Q: What does DFT (r2SCAN) give for a-Ti0.50Si0.50/Si interface model 10 with B_Si in plane 3 (site 2, 4 Si in the first shell)?
A: The volume increase due to the dopant is -9.72 Å³, the energy retained once the dopant has been removed is 0.00066 eV and the absolute residual ΔV after dopant removal is 0.072 Å³.

Task: estimate the PET-MAD (a learned potential) result for a (10-11) ruthenium grain boundary with one atom removed from the large-volume site per 2-fold cell.
Answer: energy of segregation per defect 0.241 eV, E_GB 1.91 J/m² and excess volume 0.528 Å

Task: estimate the a tunnelling model on r2SCAN (VASP, relaxed) result for Sn for Si in plane 2 (site 4, with 2 Ti and 4 Si as neighbours) at a contact of amorphous Ti0.50Si0.50 on Si, sample 9.
Answer: common logarithm of the specific contact resistance ρ_c in Ω·cm² -9.26

Q: What does DFT (r2SCAN) give for P_Si at the a-Ti0.50(Si,Ge)0.50/Si0.5Ge0.5 contact (sample 4, plane 1, site 1, neighbors: 2 Ti, 1 Ge, 3 Si)?
A: The volume increase due to the dopant is 0.973 Å³, the energy retained once the dopant has been removed is 0.00082 eV and the absolute residual ΔV after dopant removal is 0.12 Å³.

Q: What does PET-MAD (a learned potential) give for a single lead atom migrating along the O–Si⁴⁺–O linkage around site 12 (Si–O–Si angles 131° and 129°) at the model A Si(110)–SiO2 interface subjected to +5.0% strain?
A: The energy of formation relative to the atom in the silicon crystal is 2.42 eV and the energy change ΔE of the diffusion jump is 0.416 eV.

Task: estimate the PET-MAD (a learned potential) result for P hopping along Si²⁺-O-Si²⁺ at a thick Si(001)/SiO2 interface, model D (across 19: Si-O-Si 147°) at +0.5% strain.
Answer: energy of formation relative to the atom in the silicon crystal 3.04 eV and energy change ΔE of the diffusion jump -0.0577 eV

Task: estimate the r2SCAN (CP2K, relaxed, mesh: 1) result for Cs hopping along O-Al(for Si⁴⁺)-O in amorphous SiO2, model A (around 79: Si-O-Si 137° and 138°).
Answer: energy of formation relative to the atom in the silicon crystal -11.6 eV and energy change ΔE of the diffusion jump 0.231 eV

Task: estimate the PET-MAD (a learned potential, unrelaxed) result for S_i in the a-Ti0.50(Si,Ge)0.50 layer of a contact to Si0.5Ge0.5 (site 3, coordination 3 Ti + 3 Ge + 1 Si, sample 3).
Answer: segregation energy with respect to a bulk site 1.53 eV

Q: What does the mean of r2SCAN and BEEF-vdW give for oxygen on Be(0001) at -4.5% strain (remark: the structure didn't stay intact)?
A: The adsorption energy E_ads of O at 1/4 monolayer is -3.55 eV, the differential adsorption energy of oxygen on going from 1/4 to 1/2 monolayer is -2.80 eV, the differential O adsorption energy from 1/2 to 1 ML is 0.36 eV, the work function change at 1/4 ML is 0.40 eV, the perpendicular O vibrational frequency at 1/4 ML is 545 cm^-1 and the energy of surface–subsurface layer interchange in the presence of chemisorbed O is 0.00 eV/atom.

Task: estimate the MP2 (PySCF) result for the insertion of N(NH2) into H3CH2Si-AsH2.
Answer: E(separated reactants) − E(complex) 19.12 kJ mol⁻¹, energy barrier of the insertion reaction -3.78 kJ mol⁻¹ and E(products) − E(reactants) -221.98 kJ mol⁻¹

Q: What does r2SCAN (PySCF) give for the insertion of Al(SiH3) into H3Si-OCH3?
A: The E(separated reactants) − E(complex) is 47.68 kJ mol⁻¹, the energy barrier of the insertion reaction is -41.06 kJ mol⁻¹ and the E(products) − E(reactants) is -195.57 kJ mol⁻¹.

Task: estimate the DFT (r2SCAN) result for a-Y0.33Si0.67/Si interface model 4 with As_Si in plane 1 (site 1, 4 Si in the first shell).
Answer: volume increase due to the dopant 5.24 Å³, energy retained once the dopant has been removed 0.00076 eV and absolute residual ΔV after dopant removal 0.41 Å³

Q: What does HSE06 (our DFT code) give for oxygen adsorbed on W(110) strained by +2%?
A: The adsorption energy E_ads of O at 1/4 monolayer is -4.25 eV, the differential adsorption energy of oxygen on going from 1/4 to 1/2 monolayer is -4.20 eV and the work function change at 1/4 ML is -0.02 eV.

Task: estimate the PET-MAD (a learned potential, unrelaxed) result for Sb for Si in the film (site 1, with 4 Si as neighbours) at a contact of amorphous Ti0.33Si0.67 on Si, sample 4.
Answer: segregation energy with respect to a bulk site -0.502 eV

Q: What does PET-MAD (a learned potential) give for a Σ3 twist (110) grain boundary in Co, second form, with its roomy atom taken out and its tight atom taken out?
A: The energy of segregation per defect is -1.90 eV, the E_GB is 1.14 J/m² and the excess volume is 0.0698 Å.

Task: estimate the CCSD(T) at the basis limit result for the insertion reaction of Al(SH) with the H3Si–GeH3 σ bond.
Answer: energy barrier of the insertion reaction 91.33 kJ mol⁻¹, E(products) − E(reactants) -104.37 kJ mol⁻¹ and S–T splitting of the inserting fragment 232.27 kJ mol⁻¹

Task: estimate the r2SCAN (our DFT code, on a learned potential's structure) result for a Σ = 13 (510) tungsten grain boundary with B inserted into interstice 1.
Answer: resistance-area product 1.076 fΩ m²

Q: What does PET-MAD (a learned potential) give for a (10-13) grain boundary in Ru with C in hole 1 and S for its roomy atom?
A: The energy of segregation per defect is -0.602 eV, the E_GB is -0.243 J/m² and the excess volume is 1.09 Å.

Task: estimate the PET-MAD (a learned potential, unrelaxed) result for wide sample 9 of the a-Ti0.50(Si,Ge)0.50/Si0.5Ge0.5 contact stack with one Si atom of the amorphous film (site 37, adjacent to 6 Ti and 1 Si) replaced by Se.
Answer: segregation energy with respect to a bulk site -2.60 eV

Task: estimate the PET-MAD (a learned potential) result for a Σ9(221) grain boundary in Cu with C at interstitial sites 1 and 2 and substitutional C at the loose site.
Answer: energy of segregation per defect -1.14 eV, E_GB -1.99 J/m² and excess volume 1.04 Å

Task: estimate the hybrid DFT (HSE06) result for the Si⁰–Ge–O diffusion pathway of B, with Ge substituted for Si²⁺, in the -5.0%-strained Si(001)/SiO2 interface model A (entry 32: Si–Si distance 2.36 Å, Si–O–Si angle 142°).
Answer: energy of formation relative to the atom in the silicon crystal 3.20 eV and energy change ΔE of the diffusion jump -0.721 eV

Q: What does hybrid DFT (HSE06) give for the oxygen jump along Si(II)–O–Si(IV) at the interface between Si(001) and SiO2 at a strain of +7.5% (model B, across 32, Si–O–Si bond angle 168°)?
A: The energy change ΔE of the diffusion jump is -0.000100 eV and the migration energy barrier is 2.23 eV.

Task: estimate the OrbMol (a learned potential, on PBE0 structures) result for the insertion reaction of SiCl(SiH3) with the H3Si–OH σ bond.
Answer: E(separated reactants) − E(complex) 61.58 kJ mol⁻¹, energy barrier of the insertion reaction -23.98 kJ mol⁻¹ and E(products) − E(reactants) -192.27 kJ mol⁻¹

Task: estimate the PET-MAD (a learned potential) result for B hopping along Si⁰-Si²⁺-O at a rough Si(001)/SiO2 interface (entry 27: Si-Si 2.45 Å, Si-O-Si 142°).
Answer: energy of formation relative to the atom in the silicon crystal 1.55 eV and energy change ΔE of the diffusion jump -0.00891 eV

Q: What does a tunnelling model on r2SCAN (VASP, relaxed) give for a-Ti0.50Si0.50/Si interface model 1 with Se_Si in plane 2 (site 1, 4 Si in the first shell)?
A: The common logarithm of the specific contact resistance ρ_c in Ω·cm² is -9.42.

Task: estimate the PET-MAD (a learned potential) result for O2 on a Ru(0001)-supported Rh monolayer precovered with 1/2 ML of oxygen.
Answer: O2 dissociation barrier height 0.00 eV and energy change on dissociative chemisorption of O2 -3.14 eV

Task: estimate the ωB97M-V (Psi4) result for the insertion reaction of GeH(NH2) with the H3C–SiH3 σ bond.
Answer: energy barrier of the insertion reaction 148.38 kJ mol⁻¹ and E(products) − E(reactants) -55.84 kJ mol⁻¹

Q: What does DFT (r2SCAN) give for a Σ9(114) CSL boundary in molybdenum in its second atomic arrangement?
A: The E_GB is 2.40 J/m², the excess volume is 0.0746 Å and the resistance-area product is 0.9776 fΩ m².

Task: estimate the PET-MAD (a learned potential) result for oxygen adsorbed on Rh(111) strained by +1.5%.
Answer: adsorption energy E_ads of O at 1/4 monolayer -3.06 eV, differential adsorption energy of oxygen on going from 1/4 to 1/2 monolayer -2.51 eV, differential O adsorption energy from 1/2 to 1 ML -1.53 eV and perpendicular O vibrational frequency at 1/4 ML 498 cm^-1

Task: estimate the PET-MAD (a learned potential) result for Si hopping along Si⁰-C(for Si¹⁺)-O at a Si(110)/SiO2 interface, model A (entry 46: Si-Si 2.36 Å, Si-O-Si 146°) at +1.4% strain.
Answer: energy change ΔE of the diffusion jump -2.91 eV and migration energy barrier 0.501 eV

Q: What does r2SCAN (CP2K, on a learned potential's structure) give for the O→Si⁴⁺→P hop of Li around site 20 in a-SiO2 model E (P on the O site, Si-O-Si bond angles of 120° and 127°)?
A: The energy change ΔE of the diffusion jump is -0.198 eV and the migration energy barrier is 0.534 eV.

Task: estimate the a tunnelling model on HSE06 + SOC result for a-Ti0.33Si0.67/Si interface model 2 with As_Si in plane 2 (site 1, 4 Si in the first shell).
Answer: common logarithm of the specific contact resistance ρ_c in Ω·cm² -9.19